DFT results

α-cristobalite SiO2(101) surface with 4.9 NH2/nm², band of the scissor of NH2 bonded to Si (4 modes per cell) at the reacting site after the step N-H* + HfCl4 → N-HfCl3* + HCl, slab model with a cell area of 1.6 nm² by r²SCAN+rVV10 (remark: such values missed their lab check in r2SCAN+rVV10; one of several forms of this termination; the product may have lower forms) => harmonic band position averaged over modes with intensities as weights 1584 cm⁻¹, harmonic frequency of the deuterated isotopologue (D replacing H) 1177 cm⁻¹
polar orthorhombic Pca2_1 phase of HfO2 with 12.5% of its cations replaced by Al plane by plane in adjacent planes normal to its a axis and 3.12% of its O sites vacant for charge compensation, no applied stress, Hf28Al4O62 supercell, polarization reversed uniformly by way of the tetragonal phase by r²SCAN+rVV10 (remark: the tetragonal structure is distorted) => transition-state volume per cation 33.28 Å3, computed bandgap energy (at the transition state) 4.65 eV
gas-phase dissociation TiF4(NCMe) → TiF4 + MeCN, NCMe: acetonitrile by ωB97M-V//ωB97X-D3(BJ) (remark: not checked against measurements) => bond dissociation energy at 0 K 0.52 eV
InGaZnO4 (amorphous, low density, 5.24 g/cm³), H on metal at an O vacancy holding one H (charge +1) by HSE06 on r²SCAN geometries (remark: such values missed their lab check, which had only other elements; a learned potential made the glass; some sites aren't minima in HSE06; some sites include a lasting rearrangement of the glass) => mean abs(C_Q) for ²H over 24 sites 0.070 MHz, ²H C_Q magnitude (min. of 24 sites) 0.045 MHz, upper end of the range of ²H C_Q magnitudes at 24 sites 0.097 MHz, 1σ width of the distribution of ²H quadrupolar coupling (C_Q) magnitudes over 24 sites 0.015 MHz, size of the quadrupole coupling C_Q of ²H (mean over the 4 sites where it's bonded to 1 Ga) 0.074 MHz, size of the quadrupole coupling C_Q of ²H (mean over the 3 sites where it's bonded to 2 Ga) 0.076 MHz
gas-phase reaction TiBr4 + NH3 → TiBr3(NH2) + HBr by r²SCAN-D4//PBE0-D3(BJ) (remark: not checked against measurements; the saddle lies below the separated products; the barrier from the reactants' complex may be much higher) => apparent enthalpy barrier of the single step at 298 K, relative to infinitely separated reactants 65.1 kJ/mol
H-terminated Si(110) (except at the reaction site), reaction SiH2CH3* + H* → SiH2* + CH4(g) (elimination from an adsorbed fragment; the group's CH3 leaves with the other site's H) at two bonded surface atoms (Si-SiH2CH3 and Si-H), computational cell spanning 1.25 nm^2 by r²SCAN+rVV10 => change in the slab's outward dipole per supercell on going from the initial surface to the saddle point 0.48 e Å, net charge on the reacting H atom from Hirshfeld population analysis of the transition state 0.03 e, net charge on the reacting C atom from Hirshfeld population analysis of the transition state -0.13 e
O(2×2)/Ru(0001) surface with hcp-site O at 1/4 ML coverage, surface Ru atom (bonded to O and 9 Ru, and to In of the adsorbate; 1.2 Å below the adsorbate-free surface's top heavy atom; one of 3 alike) beside reacted InCl3 (split into In (on Ru) and 3 × Cl (on Ru)), at a coverage of 0.99/nm² by PBEsol ΔSCF on r²SCAN+rVV10 geometries (remark: its lab check passed, but had no case like this; other products may be lower) => E_B(Ru 3d5/2) (E_F = 0, calibrated to one experimental line) 280.01 eV, binding energy offset of the ruthenium 3d5/2 photoemission peak from the substrate's own peak 0.02 eV
an O vacancy near the interface of Al2O3 on Al0.25Ga0.75N(0001), 0.8 Å into the amorphous Al2O3 from interface 1, the Ga face, (0001), of Al0.25Ga0.75N against Al2O3, total charge 0, reaction: the O vacancy + H2 → 2 H on its cations by r²SCAN + harmonic transition-state theory (remark: one path at one site in one model; an end point may not be fully relaxed; more than one step, with one saddle converged; the path dips below its end; the products have a lower arrangement; only H's modes are counted; no tunnelling; not checked against measurements) => hydrogen-to-deuterium isotope effect on the backward reaction rate at 125 °C 3.2, hydrogen-to-deuterium isotope effect on the backward reaction rate at 400 °C 2.1
boron-doped wurtzite Al0.75Sc0.25N (8.33% of cation sites), (0001) film, ε_xx = ε_yy = +1%, single SQS cell (Al32Sc12B4N48), lowest unconstrained switching pathway found, 48 f.u. switched by PBEsol (remark: not checked against measurements) => polarization switching barrier 42.7 meV per formula unit
an isolated pair of neutral Ne and Tl atoms, lowest electronic state found by scalar-relativistic r²SCAN => energy of the second-lowest electron configuration found relative to the lowest at r = 1.1 Å 0.24 eV, energy of the second-lowest electron configuration found relative to the lowest at r = 2.2 Å 0.94 eV, energy of the second-lowest electron configuration found relative to the lowest at r = 2.4 Å 0.70 eV, energy of the second-lowest electron configuration found relative to the lowest at r = 2.6 Å 0.50 eV, energy of the second-lowest electron configuration found relative to the lowest at r = 2.8 Å 0.35 eV, energy of the second-lowest electron configuration found relative to the lowest at r = 3 Å 0.24 eV
an adlayer of CH on N-terminated ε-TaN(10-11), 1.12 nm² cell by rev-vdW-DF2 => electron work function at a surface coverage of 0.9 nm⁻² 4.27 eV, mean Bader partial charge summed over each adsorbate, at 0.9 adsorbates per square nanometer -1.19 e, electron work function at a surface coverage of 3.6 nm⁻² 4.28 eV, mean Bader partial charge summed over each adsorbate, at 3.6 adsorbates per square nanometer -1.18 e, electron work function at a surface coverage of 4.5 nm⁻² 4.30 eV, mean Bader partial charge summed over each adsorbate, at 4.5 adsorbates per square nanometer -0.96 e
Sn in place of one Ta atom 1.2 Å below the Si-terminated TaSi2(10-12) surface, Sn relaxes off the site by BEEF-vdW on rescaled rev-vdW-DF2 geometries (remark: the same calculation in rev-vdW-DF2 missed its lab check on pure metals; reference state: metastable, as a structure with a displaced host atom lies lower) => solute segregation energy (zero at the corresponding site 4.2 Å deep, negative where this site is more stable) -3.35 eV